RPBE + harmonic transition-state theory on rescaled r²SCAN geometries and vibrations run on NiAl in Pm-3m, I migration by the interstitial mechanism, at rest I takes a site of Al and pushes that atom out (remark: not checked against measurements; the lowest interstitial has a host atom off its site, which may take a high barrier to reach; the small cell strains the interstitial, raising its energy; the small cell strains the saddle, raising its energy; one saddle of the network is mostly a move of host atoms, with an assumed prefactor; most of the impurity would be trapped at vacancies, so a measured diffusivity would be lower; reaching this path from the most stable site may cost more) finished: log10 diffusivity (m²/s, T = 100 °C) = -15.5, log10 diffusivity (m²/s, T = 400 °C) = -12.2, log10 diffusivity (m²/s, T = 800 °C) = -10.7, diffusion Ea (local Arrhenius slope, 400 °C) = 0.53 eV, log10 of the diffusion pre-exponential factor D0 (m²/s) at 400 °C = -8.2
r²SCAN + harmonic transition-state theory run on titanium aluminide (TiAl) in No. 123, He hopping between interstitial positions, in the fastest direction, along [001] (remark: not checked against measurements; run without spin, though r2SCAN would give the crystal moments; most of the impurity would be trapped at vacancies, so a measured diffusivity would be lower) finished: log10 diffusivity (m²/s, T = 100 °C) = -9.7, log10 diffusivity (m²/s, T = 400 °C) = -8.2, log10 diffusivity (m²/s, T = 800 °C) = -7.5, diffusion Ea (local Arrhenius slope, 400 °C) = 0.24 eV, log10 of the diffusion pre-exponential factor D0 (m²/s) at 400 °C = -6.4
RPBE + harmonic transition-state theory on rescaled r²SCAN geometries and vibrations run on TaC in Fm-3m, Br migration by the interstitial mechanism, at rest Br takes a site of C and pushes that atom out (remark: not checked against measurements; the small cell strains the interstitial, raising its energy; the small cell strains the saddle, raising its energy; a lower path may have been missed; most of the impurity would be trapped at vacancies, so a measured diffusivity would be lower) finished: log10 diffusivity (m²/s, T = 100 °C) = -64.9, log10 diffusivity (m²/s, T = 400 °C) = -39.3, log10 diffusivity (m²/s, T = 800 °C) = -27.5, diffusion Ea (local Arrhenius slope, 400 °C) = 4.25 eV, log10 of the diffusion pre-exponential factor D0 (m²/s) at 400 °C = -7.5
PBEsol + harmonic transition-state theory on rescaled r²SCAN geometries and vibrations run on Ti2AlC (titanium aluminum carbide) in No. 194, F hopping between interstitial positions, in the slowest direction, along [001] (remark: not checked against measurements; one saddle of the network is mostly a move of host atoms, with an assumed prefactor) finished: log10 diffusivity (m²/s, T = 100 °C) = -73.7, log10 diffusivity (m²/s, T = 400 °C) = -43.2, log10 diffusivity (m²/s, T = 800 °C) = -29.2, diffusion Ea (local Arrhenius slope, 400 °C) = 5.05 eV, log10 of the diffusion pre-exponential factor D0 (m²/s) at 400 °C = -5.4
r²SCAN + harmonic transition-state theory run on vanadium nitride (VN) in No. 187, F hopping between interstitial positions, on the way F takes a site of N and pushes that atom out, in the fastest direction, nearly isotropic (remark: not checked against measurements; a lower path may have been missed; most of the impurity would be trapped at vacancies, so a measured diffusivity would be lower) finished: log10 diffusivity (m²/s, T = 100 °C) = -60.0, log10 diffusivity (m²/s, T = 400 °C) = -35.7, log10 diffusivity (m²/s, T = 800 °C) = -24.5, diffusion Ea (local Arrhenius slope, 400 °C) = 4.03 eV, log10 of the diffusion pre-exponential factor D0 (m²/s) at 400 °C = -5.5
RPBE + harmonic transition-state theory on rescaled r²SCAN geometries and vibrations run on tantalum (Ta) in No. 136, C hopping between interstitial positions, in the slowest direction, nearly isotropic (remark: the same calculation in r2SCAN missed its lab check on diffusivities) finished: log10 diffusivity (m²/s, T = 100 °C) = -18.8, log10 diffusivity (m²/s, T = 400 °C) = -13.0, log10 diffusivity (m²/s, T = 800 °C) = -10.5, diffusion Ea (local Arrhenius slope, 400 °C) = 0.92 eV, log10 of the diffusion pre-exponential factor D0 (m²/s) at 400 °C = -6.1
r²SCAN + harmonic transition-state theory run on silver (Ag) in No. 225, Cl hopping between interstitial positions (remark: not checked against measurements; most of the impurity would be trapped at vacancies, so a measured diffusivity would be lower) finished: log10 diffusivity (m²/s, T = 100 °C) = -10.3, log10 diffusivity (m²/s, T = 400 °C) = -8.5, log10 diffusivity (m²/s, T = 800 °C) = -7.7, diffusion Ea (local Arrhenius slope, 400 °C) = 0.29 eV, log10 of the diffusion pre-exponential factor D0 (m²/s) at 400 °C = -6.4
RPBE + harmonic transition-state theory on rescaled r²SCAN geometries and vibrations run on trinickel aluminide (Ni3Al) in No. 221, I hopping between interstitial positions, at rest I takes a site of Al and pushes that atom out (remark: not checked against measurements; run without spin, though r2SCAN would give the crystal moments; the lowest interstitial has a host atom off its site, which may take a high barrier to reach; in the undisturbed crystal it would dissolve less, bind to vacancies much more strongly and perhaps move faster; the small cell strains the interstitial, raising its energy; the small cell strains the saddle, raising its energy; one saddle of the network is mostly a move of host atoms, with an assumed prefactor; most of the impurity would be trapped at vacancies, so a measured diffusivity would be lower; reaching this path from the most stable site may cost more) finished: log10 diffusivity (m²/s, T = 100 °C) = -23.8, log10 diffusivity (m²/s, T = 400 °C) = -16.8, log10 diffusivity (m²/s, T = 800 °C) = -13.7, diffusion Ea (local Arrhenius slope, 400 °C) = 1.13 eV, log10 of the diffusion pre-exponential factor D0 (m²/s) at 400 °C = -8.3
PBEsol + harmonic transition-state theory on rescaled r²SCAN geometries and vibrations run on nickel disilicide (NiSi2) in No. 225, O hopping between interstitial positions (remark: not checked against measurements) finished: log10 diffusivity (m²/s, T = 100 °C) = -16.5, log10 diffusivity (m²/s, T = 400 °C) = -12.1, log10 diffusivity (m²/s, T = 800 °C) = -10.0, diffusion Ea (local Arrhenius slope, 400 °C) = 0.73 eV, log10 of the diffusion pre-exponential factor D0 (m²/s) at 400 °C = -6.6
RPBE + harmonic transition-state theory on rescaled r²SCAN geometries and vibrations run on molybdenum phosphide (MoP) in No. 187, Cl hopping between interstitial positions, on the way Cl takes a site of P and pushes that atom out, in the fastest direction, along [001] (remark: not checked against measurements; the small cell strains the saddle, raising its energy; one saddle of the network is mostly a move of host atoms, with an assumed prefactor; most of the impurity would be trapped at vacancies, so a measured diffusivity would be lower; reaching this path from the most stable site may cost more) finished: log10 diffusivity (m²/s, T = 100 °C) = -38.6, log10 diffusivity (m²/s, T = 400 °C) = -23.8, log10 diffusivity (m²/s, T = 800 °C) = -16.9, diffusion Ea (local Arrhenius slope, 400 °C) = 2.46 eV, log10 of the diffusion pre-exponential factor D0 (m²/s) at 400 °C = -5.4
PBEsol + harmonic transition-state theory on rescaled r²SCAN geometries and vibrations run on one nitrogen atom introduced into the amorphous W2C structure, mean over cells, no tunneling (remark: not checked against measurements; a most stable site has a host atom moved to another place, and a lower one may have been missed; the chain of hops may not join up in DFT; for H in metallic glasses such barriers are mostly above the measured ones; a learned potential made the glass; may be off by several orders of magnitude) finished: base-10 logarithm of the diffusivity in m²/s at 25 °C = -48.9, base-10 logarithm of the diffusivity in m²/s at 100 °C = -40.4, base-10 logarithm of the diffusivity in m²/s at 400 °C = -25.2
RPBE + harmonic transition-state theory on rescaled r²SCAN geometries and vibrations run on molybdenum mononitride (MoN) in No. 62, P hopping between interstitial positions, at rest P takes a site of N and pushes that atom out, in the slowest direction, along [100] (remark: not checked against measurements; the small cell strains the interstitial, raising its energy; the small cell strains the saddle, raising its energy; one saddle of the network is mostly a move of host atoms, with an assumed prefactor; a lower path may have been missed; most of the impurity would be trapped at vacancies, so a measured diffusivity would be lower; reaching this path from the most stable site may cost more) finished: log10 diffusivity (m²/s, T = 100 °C) = -57.6, log10 diffusivity (m²/s, T = 400 °C) = -34.8, log10 diffusivity (m²/s, T = 800 °C) = -24.2, diffusion Ea (local Arrhenius slope, 400 °C) = 3.79 eV, log10 of the diffusion pre-exponential factor D0 (m²/s) at 400 °C = -6.4
r²SCAN+rVV10 + harmonic transition-state theory on rescaled r²SCAN geometries and vibrations run on tungsten mononitride (WN) in No. 221, S hopping between interstitial positions, at rest S takes a site of N and pushes that atom out (remark: not checked against measurements; the lowest interstitial has a host atom off its site, which may take a high barrier to reach; in the undisturbed crystal it would dissolve less, bind to vacancies more strongly and perhaps move faster; one saddle of the network is mostly a move of host atoms, with an assumed prefactor; a lower path may have been missed; most of the impurity would be trapped at vacancies, so a measured diffusivity would be lower) finished: log10 diffusivity (m²/s, T = 100 °C) = -71.1, log10 diffusivity (m²/s, T = 400 °C) = -42.6, log10 diffusivity (m²/s, T = 800 °C) = -29.3, diffusion Ea (local Arrhenius slope, 400 °C) = 4.74 eV, log10 of the diffusion pre-exponential factor D0 (m²/s) at 400 °C = -7.1
PBEsol + harmonic transition-state theory on rescaled r²SCAN geometries and vibrations run on an extra Ar atom in amorphous Ta4N5, mean over cells, no tunneling (remark: not checked against measurements; a cell of the glass isn't fully settled; the settled glass's own saddles weren't calculated, which makes the barrier unsure; a most stable site has a host atom moved to another place, and a lower one may have been missed; mostly host atoms move at a saddle, so the prefactor is poor; leaves out a cell with no converged saddle; for H in metallic glasses such barriers are mostly above the measured ones; a learned potential made the glass; may be off by several orders of magnitude) finished: base-10 logarithm of the diffusivity in m²/s at 25 °C = -91.8, base-10 logarithm of the diffusivity in m²/s at 100 °C = -74.8, base-10 logarithm of the diffusivity in m²/s at 400 °C = -44.8
r²SCAN+rVV10 + harmonic transition-state theory on rescaled r²SCAN geometries and vibrations run on niobium nitride (NbN) in No. 187, F hopping between interstitial positions, in the fastest direction, along [001] (remark: not checked against measurements) finished: log10 diffusivity (m²/s, T = 100 °C) = -47.4, log10 diffusivity (m²/s, T = 400 °C) = -29.0, log10 diffusivity (m²/s, T = 800 °C) = -20.4, diffusion Ea (local Arrhenius slope, 400 °C) = 3.07 eV, log10 of the diffusion pre-exponential factor D0 (m²/s) at 400 °C = -6.0
r²SCAN+rVV10 + harmonic transition-state theory on rescaled r²SCAN geometries and vibrations run on platinum dialuminide (PtAl2) in No. 225, F hopping between interstitial positions (remark: not checked against measurements; the lowest interstitial has a host atom off its site, which may take a high barrier to reach; in the undisturbed crystal it would dissolve less, bind to vacancies more strongly and perhaps move faster; an unconverged hop may be higher; reaching this path from the most stable site may cost more) finished: log10 diffusivity (m²/s, T = 100 °C) = -18.9, log10 diffusivity (m²/s, T = 400 °C) = -13.8, log10 diffusivity (m²/s, T = 800 °C) = -11.4, diffusion Ea (local Arrhenius slope, 400 °C) = 0.85 eV